According to rev-vdW-DF2 with spin-orbit coupling, ZrSSe on SnSe₂ with the S plane at the interface (S-Zr-Se upward), AbC BcA stacking (stacking sequence read from the bottom up, capital letters denote anions, lattice-matched by strain) (remark: not checked against measurements) has an absolute Γ-point VBM position (referenced to the vacuum above) of -5.907 eV, a wavefunction weight on layer 1 from the bottom at the valence band edge Ev of 94 %, a wavefunction weight on layer 2 from the bottom at the valence band edge Ev of 6 %, a conduction band minimum at M relative to the top vacuum level of -5.515 eV, a contribution of layer 1 from the bottom to the conduction band minimum of 54 % and a contribution of layer 2 from the bottom to the conduction band minimum of 46 %. At the optB86b-vdW level, a bilayer of GaSe-type GaInS2 (S-In-Ga-S from the bottom) on PtSe2 in AbC BccB stacking (stacking sequence read from the bottom up, capital letters denote anions, lattice-matched by strain) (remark: not checked against measurements) shows an Ev vs. top-surface vacuum level of -5.446 eV and an EC − E_vac,top of -4.311 eV. At the DFT-LDA level, PtSSe on HfS₂ with the S plane at the interface (S-Pt-Se upward), AbC AbC stacking (stacking sequence read from the bottom up, capital letters denote anions, lattice-matched by strain) (remark: not checked against measurements) shows an Ev vs. top-surface vacuum level of -5.451 eV and an EC − E_vac,top of -4.947 eV. According to r2SCAN+rVV10, an AbC BcA-stacked parallel bilayer of CaBr₂ with the CdI₂ layer structure (stacking listed bottom to top, anions in uppercase) (remark: not checked against measurements) has a VBM relative to the vacuum level above (at 0.20 of the way from Γ to K) of -7.810 eV, a wavefunction weight on layer 1 from the bottom at the valence band edge Ev of 50 %, a wavefunction weight on layer 2 from the bottom at the valence band edge Ev of 50 %, a conduction band minimum at M relative to the top vacuum level of -2.549 eV, a contribution of layer 1 from the bottom to the conduction band minimum of 50 % and a contribution of layer 2 from the bottom to the conduction band minimum of 50 %. At the rev-vdW-DF2 with spin-orbit coupling level, a stack of two WSSe monolayers with opposing dipoles (Se-W-S/S-W-Se) in the AbA BcB arrangement (under 2 GPa of vertical compressive stress, atomic planes lettered upward, capitals mark anions) (remark: not checked against measurements) shows an absolute Γ-point VBM position (referenced to the vacuum above) of -4.626 eV, a wavefunction weight on layer 1 from the bottom at the valence band edge Ev of 46 %, a wavefunction weight on layer 2 from the bottom at the valence band edge Ev of 54 %, an E_CBM at wave vector 0.55 × ΓK w.r.t. the vacuum above the top surface of -3.823 eV, a contribution of layer 1 from the bottom to the conduction band minimum of 68 % and a contribution of layer 2 from the bottom to the conduction band minimum of 32 %. According to HSE06 on r2SCAN+rVV10 geometries, 2L MgCl₂ (parallel, AbC AbC) (stacking listed bottom to top, anions in uppercase) (remark: not checked against measurements) has a VBM relative to the vacuum level above (at 0.21 of the way from Γ to K) of -9.137 eV, a wavefunction weight on layer 1 from the bottom at the valence band edge Ev of 50 % and a wavefunction weight on layer 2 from the bottom at the valence band edge Ev of 50 %. At the rev-vdW-DF2 level, a bilayer of GaSe-type Ga2SSe (S-Ga-Ga-Se from the bottom) on H-MoTe2 in AbA CaaC stacking (stacking sequence read from the bottom up, capital letters denote anions, lattice-matched by strain) (remark: not checked against measurements) shows an Ev vs. top-surface vacuum level of -4.900 eV and an EC − E_vac,top of -3.941 eV. At the DFT-LDA level, a parallel bilayer of Bi2Se3 in AbCaB CaBcA stacking (stacking listed bottom to top, anions in uppercase) (remark: not checked against measurements) shows an Ev vs. top-surface vacuum level of -5.708 eV and an EC − E_vac,top of -5.323 eV. At the DFT-LDA level, an antiparallel MgCl₂/PtS₂ heterobilayer with AbC AcB stacking (MgCl₂ on top) (stacking sequence read from the bottom up, capital letters denote anions, lattice-matched by strain) (remark: not checked against measurements) shows an Ev vs. top-surface vacuum level of -6.247 eV and an EC − E_vac,top of -4.527 eV. According to optB86b-vdW, an antiparallel bilayer in AbC BaC stacking made of CdI₂-type ZnCl₂ lying on PtS₂ (stacking sequence read from the bottom up, capital letters denote anions, lattice-matched by strain) (remark: not checked against measurements) has an Ev vs. top-surface vacuum level of -6.360 eV and an EC − E_vac,top of -4.607 eV. At the HSE06 on r2SCAN+rVV10 geometries level, monolayer MgCl₂ on monolayer HfS₂ (parallel, AbC BcA stacking) (stacking sequence read from the bottom up, capital letters denote anions, lattice-matched by strain) (remark: not checked against measurements) shows an absolute Γ-point VBM position (referenced to the vacuum above) of -6.964 eV, a wavefunction weight on layer 1 from the bottom at the valence band edge Ev of 100 %, a wavefunction weight on layer 2 from the bottom at the valence band edge Ev of 0.00 %, a conduction band minimum at M relative to the top vacuum level of -4.893 eV, a contribution of layer 1 from the bottom to the conduction band minimum of 100 % and a contribution of layer 2 from the bottom to the conduction band minimum of 0.00 %. At the optB86b-vdW level, a stack of two MoSSe monolayers with opposing dipoles (Se-Mo-S/S-Mo-Se) in the AbA BcB arrangement (strain: -2% biaxial, stacking order: bottom → top, anions: uppercase) (remark: not checked against measurements) shows an Ev vs. top-surface vacuum level of -4.966 eV and an EC − E_vac,top of -3.932 eV.